Simulation summary

## AuCu2PSe4 in I-42m
DFT (r2SCAN) results
remark: without LO-TO splitting
ω_max(Γ): 353 1/cm

## Hg3Te5Zn2 in I-4m2, #119, +2.4% uniaxial strain along [001], other dimensions held
hybrid DFT (HSE06) results
calculated E_g: 0.5 eV

## Sc2ZnGeO6 in R3
HISS+SOC results
remark: without LO-TO splitting
ω_max(Γ): 713 1/cm

## rhombohedral LaAlO3 in R-3c, +1% uniaxial strain along [11-20]
HSE06+BSE results
refractive index at 589 nm including excitonic effects: 2.160
experimental value: unstrained LaAlO3 (R-3c): refractive index = 2 (single crystal, at 611 nm)

## Al5As4Sb in R3m
hybrid DFT (HSE06) results
calculated E_g: 1.2 eV

## C2GaGeW4 in P-6m2, #187
DFT (r2SCAN) results
ab-plane electron-phonon resistivity at room temperature: 31.66 μΩ cm
phonon resistivity ρ_ph parallel to c at room temperature: 91.00 μΩ cm
electron-phonon coupling strength λ: 1.075
electronic MFP λ_e (T = 300 K): 2.722 nm

## AlAuHf in P-6m2, #187
PET-MAD-S 1.6 (machine-learned potential) results
Hill-averaged shear modulus G_H: 65.36 GPa
VRH Young's modulus: 170.3 GPa
relative total energy (F-43m phase taken as zero): -70.03 meV per atom
ν_H: 0.302
longitudinal sound velocity v_l (polycrystalline): 4.308 km s⁻¹
v_t (polycrystal): 2.292 km s⁻¹

## MgZn3O4 in R-3m, at 8 GPa
DFT-PBEsol results
remark: without LO-TO splitting
ω_max(Γ): 607 1/cm

## NaIn3 in I4/mmm
DFT-PBEsol results
minimum optical phonon frequency ω_min at the Γ point (imaginary modes negative): 69.13 1/cm

## MgZnSe2 in R-3m, -2% biaxial strain in the (0001) plane
DFT (r2SCAN) results
remark: doubtful
mean phonon thermal conductivity κ_ph at a temperature of 300 K: 1.740 W/(m·K)
lattice thermal conductivity perpendicular to the c axis at room temperature: 1.777 W/(m·K)
lattice contribution to the c-axis thermal conductivity at room temperature: 1.664 W/(m·K)
Tr(κ_L)/3 at room temperature with zero isotopic mass variance: 1.752 W/(m·K)

## RuV2 in P-3m1, #164
DFT (r2SCAN) results
V/N: 13 A^3/atom

## magnesium telluride in Fm-3m, #225, at 1 GPa
DFT-PBEsol results
remark: without LO-TO splitting
ω_max(Γ): 166 1/cm
experimental value: MgTe (phase not stated) at ambient pressure: zone-centre TO phonon = 235 cm⁻¹ (300 K, Raman spectroscopy)

## Bi3InSe3Te3 in R3m
optPBE-vdW results
calculated direct gap E_g,dir: 0.626 eV

## Co2NiSi3 in P4/mmm, #123
PET-OMAD-S (machine-learned potential) results
remark: without LO-TO splitting
ω_max(Γ): 366 1/cm

## RuW4 in I4/mmm, #139
MACE-MPA-0 (machine-learned potential) results
elastic modulus C44: 119.3 GPa
ν_H: 0.356
longitudinal sound velocity v_l (polycrystalline): 4.855 km s⁻¹
v_t (polycrystal): 2.296 km s⁻¹
elastic Debye temperature θ_D: 308.5 K

## AlGaN2 in P3m1, #156, at 3 GPa
DFT-PBEsol results
remark: without LO-TO splitting
ω_max(Γ): 713 1/cm

## As2In3P2Sb in Amm2, #38
hybrid DFT (HSE06) results
V/N: 28 A^3/atom

## Cd2Zn2S3Se in Pmm2
DFT (r2SCAN) results
minimum optical phonon frequency ω_min at the Γ point (imaginary modes negative): 45.19 1/cm
average high-frequency dielectric constant: 5.755
polarization-averaged long-wavelength refractive index: 2.399

## Ba2LaSe6Ta in R-3, #148
GW (G0W0@HSE06) results
calculated E_g: 1.6 eV

## Ag4Br2Cl3I3 in Cm, #8
v2-sregTM results
D(E) averaged from about 0.4 eV below to about 0.4 eV above E_F: 0.614 states/eV per atom

## Ta2TiN3 in Cm
DFT (r2SCAN) results
V/N: 10 A^3/atom

## InS3Sc in P21/m, #11
DD-RSH-CAM results
calculated direct gap E_g,dir: 3.476 eV

## Cd2Zn2STe3 in P3m1
AM05 results
minimum optical phonon frequency ω_min at the Γ point (imaginary modes negative): 22.69 1/cm

## YNiAs in P63/mmc
DFT-PBEsol results
V/N: 18 A^3/atom